DFT results

## Y2Ni5Ga4 (Fmmm)
DFT-r2SCAN results
shortest Ni–Ga distance: 2.34 Å
shortest Y–Ga distance: 3.01 Å

## C28H34CoN4O12 (P-1, No. 2)
r2SCAN+rVV10 results
shortest Co–O distance: 2.07 Å

## Zr3Co2PtAl3 intermetallic (P-62m, No. 189)
DFT-r2SCAN results
shortest Pt–Al distance: 2.54 Å
shortest Co–Al distance: 2.63 Å
shortest Zr–Co distance: 2.75 Å

## Hf4Ru3Rh (Pmmm)
DFT-r2SCAN results
shortest Hf–Ru distance: 2.79 Å
shortest Hf–Rh distance: 2.80 Å

## LaPdAl3 intermetallic (I-4m2, No. 119)
DFT-r2SCAN results
minimum Al–Al interatomic distance: 2.58 Å
shortest Pd–Al distance: 2.58 Å
shortest La–Al distance: 3.32 Å

## manganese silicide Mn5Si3 (I4mm, No. 107)
DFT-r2SCAN results
minimum Mn–Mn interatomic distance: 2.50 Å
shortest Mn–Si distance: 2.54 Å

## C14H10ClN3O4 (P-1)
r2SCAN+rVV10 results
shortest H–N distance: 1.02 Å
shortest C–H distance: 1.08 Å
shortest C–O distance: 1.23 Å
shortest O–N distance: 1.23 Å
minimum C–C interatomic distance: 1.38 Å
shortest C–Cl distance: 1.74 Å

## AgCu8Se6 (R-3)
DFT-r2SCAN results
shortest Cu–Se distance: 2.39 Å
shortest Ag–Se distance: 2.80 Å

## Y2PtAuIn4 intermetallic (Amm2, No. 38)
DFT-r2SCAN results
shortest Pt–In distance: 2.76 Å
shortest Au–In distance: 2.80 Å
shortest Y–Pt distance: 3.03 Å
shortest Y–Au distance: 3.06 Å

## Sr2Ga3Al (Fmmm)
DFT-r2SCAN results
minimum Ga–Ga interatomic distance: 2.49 Å
shortest Ga–Al distance: 2.52 Å
shortest Sr–Ga distance: 3.44 Å
shortest Sr–Al distance: 3.48 Å

## Mg3FeSi2O8 (P21/c, No. 14)
r2SCAN+U results
shortest Si–O distance: 1.62 Å
shortest Mg–O distance: 2.04 Å
shortest Fe–O distance: 2.11 Å

## AcHF4 (Cmcm, No. 63)
DFT-r2SCAN results
shortest H–F distance: 1.04 Å
shortest Ac–F distance: 2.48 Å